We ran HSE06 on KLaZrO4 (P4/nmm) (at the lattice parameters of KLaTiO4) and found that its theoretical band gap is 4.89 eV.

We ran PBEsol on ZrHfSiO6 (P2) (+3% uniaxial strain along [010]) and found that its mean atomic volume is 20.7 A^3/atom.

We ran PBE on a two-dimensional crystal of GeSb2STe3 (-1.5% in-plane uniaxial strain perpendicular to the shortest lattice vector) (remark: doubtful) and found that its CBM effective mass is 0.11 m_0.

When SbBN2 (R3m) is calculated with optB88-vdW, the theoretical band gap is 0.00 eV.